| Crystal | Space group | Functional | Remark | E_mix (ref. BaO4Br2 and BaO4I2, both Ccce) [meV per atom] |
|---|---|---|---|---|
| BaO4IBr | Aea2 | hybrid DFT (HSE06) | doubtful: it includes the strain energy of another functional's geometry | -0.395 |